DFT results

We ran r²SCAN on the La3Ga (100) surface [Pm-3m] and found that its specific surface energy is 0.76 J/m2.

When KNaPo2 [P63/mmc] is calculated with r2SCAN+rVV10, the B0 is 16 GPa.

When GdTiVN4 [Amm2] is calculated with r²SCAN, the ρ_calc is 6.94 g/cm^3, the E_coh per atom is 6.01 eV atom⁻¹ and the total density of states (TDOS) at EF is 0.12 per eV per atom.

When LaNiPt4 [P-6m2] is calculated with r2SCAN, harmonic, the min ω_opt(Γ) (r2SCAN, < 0 if imaginary) is 51 1/cm, the ω_max(Γ) (r2SCAN, no LO-TO splitting) is 230 1/cm, the r2SCAN frequency of the softest cell-doubling mode (imaginary shown as negative) is 13 1/cm, the phonon ω_min (r2SCAN, negative if imaginary, else 0) is 0 1/cm, the highest r2SCAN phonon frequency is 252 1/cm and the first moment of the normalized r2SCAN phonon density of states is 122 1/cm.